DFT results

Calculations on N on O's site in amorphous In-Ga-Zn oxide (In:Ga:Zn = 2:2:1) (mean over sites) with DD-PBE0 (remark: a learned potential made the glass; not checked against measurements, and a related check on crystals missed) yield an Ec − ε(+/−) of 1.26 eV and an ε(+/−) − Ev of 2.20 eV. With HSE06-D3(BJ)//r2SCAN+rVV10, we obtain for the reaction Al* + 3 F* + THF(g) → Al vacancy + AlF3(THF)(g) at a top Al atom (originally bonded to 3 O and 3 F) on fluorinated α-Al2O3(0001), with 15.3 F per nm² (1.37 nm² cell) (remark: not checked against measurements) an energy of the overall reaction per atom removed of 2.92 eV. With transition-state theory on rev-vdW-DF2//r2SCAN+rVV10 (no better than guessing on published processes), we obtain for the initial uptake of HfCl4 after the inhibitor butylphosphonic acid (100 Pa; a full layer wherever it stays) on Si(100)-(2×1), with one H on each dimer atom versus amorphous SiO2 with 4.1 OH per nm² (precursor at 10 Pa) (remark: this method missed its lab check on sticking probabilities; first steps on ideal surfaces, not a film's selectivity; one patch of a glass that a learned potential made; the limits are for a further step that takes 1 s or no time; the slab has a lower form; this approach missed its lab check on selectivity; uptake on SiO2 may be too high) a decadic logarithm of the rate of uptake on H-terminated Si normalised to that on SiO₂ (lower bound, 150 °C) of -19.8, a decadic logarithm of the rate of uptake on H-terminated Si normalised to that on SiO₂ (lower bound, 250 °C) of -16.8, a decadic logarithm of the rate of uptake on H-terminated Si normalised to that on SiO₂ (lower bound, 350 °C) of -14.8, a log10 uptake rate ratio (H-terminated Si/SiO₂, 150 °C, upper bound) of -13.5, a log10 uptake rate ratio (H-terminated Si/SiO₂, 250 °C, upper bound) of -11.7 and a log10 uptake rate ratio (H-terminated Si/SiO₂, 350 °C, upper bound) of -10.5. With r2SCAN-D4//ωB97X-D3(BJ), we obtain for the gas-phase dissociative ionization e⁻ + RhCp(C2Me2)(CO) → Rh(C2Me2)(CO)⁺ + Cp + 2 e⁻ (C2Me2: 2-butyne) (remark: not checked against measurements) an Eth (thermochemical, 0 K) of 10.11 eV. Calculations on a free-standing (001) film of 4 cation layers cut from monoclinic (P21/c) HfO2 (with 2 × (O replaced by 2 F) on each face per 26 Å² cell) with r2SCAN+rVV10 (remark: not checked against measurements; the k-mesh can miss a band edge) yield an E_vac − E_VBM averaged over both surfaces of 9.69 eV, a χ (mean of both faces) of 4.85 eV and a calculated energy band gap (counting any surface states) of 4.83 eV. With LAK on r2SCAN geometries, we obtain for an In atom (bonded to 4 O and 1 H; to 5 O without the defect; 2.05 Å from the defect) at an O vacancy holding one H (charge +1; as H on metal; the missing O was bonded to 2 In and 1 Zn; nearest metals Zn at 1.8 Å, In at 2.1 Å, In at 2.1 Å, Ga at 3.3 Å and Zn at 3.5 Å) in amorphous InGaZnO₄ cooled from the melt at 3 K/ps (remark: such values missed their lab check, which had only other elements; a learned potential made the glass) a ¹¹⁵In C_Q of -168 MHz. Calculations on off-center substitutional Cl at the Al site in Al₅W (P6₃22) (6g Wyckoff site of Al) with DFT (PBEsol) (remark: not checked against measurements) yield a relative formation energy of Cl (most stable site = 0) under extreme Al-rich conditions, at which a native defect forms at no energy cost of 1.11 eV, a relative formation energy of Cl (most stable site = 0) under extreme W-rich conditions, at which a native defect forms at no energy cost of 0.00 eV and a defect formation energy relative to the lowest-energy Cl site, with chemical potentials halfway between their extremes of 0.00 eV. Calculations on Ir on Ni's site in Ni (Fm-3m) with DFT (PBEsol) (remark: the same calculation in RPBE missed its lab check) yield a relaxation volume ΔV_rel of 4.7 Å³, a slope of the defect formation energy versus biaxial strain in the (111) plane (tensile positive) of -95 meV/% and a strain coefficient of the formation energy for uniaxial stress along [100], tension positive of -18 meV/%.